First-principles data

[LDA] polar o-Hf0.5Zr0.5O2 co-doped on the cation sublattice with La (12.5%) and Mo (6.25%), stress-free, one quasi-random Hf13Zr13La4Mo2O64 cell, single domain, axis 1 the long one and 3 along the polarization as counted from fluorite (remark: not checked against measurements): piezoelectric constant d33,f of a clamped film (along c) = -5.53 pm/V
[r2SCAN] polar orthorhombic (Pca21) HfO2 with Ba on 6.25% of the cation sites and compensating vacancies on 3.12% of the O sites, (111) film at 0% biaxial strain, one quasi-random Hf30Ba2O62 cell, single domain, axis 1 the long one and 3 along the polarization as counted from fluorite (remark: not checked against measurements): piezoelectric constant d33,f of a clamped film (along its normal) = -4.79 pm/V
[LDA] polar orthorhombic (Pca21) HfO2 with Mg on 6.25% of the cation sites and compensating vacancies on 3.12% of the O sites, (001) film at -2% biaxial strain, one quasi-random Hf30Mg2O62 cell, single domain, axis 1 the long one and 3 along the polarization as counted from fluorite (remark: not checked against measurements): piezoelectric constant d33,f of a clamped film (along its normal) = -0.05 pm/V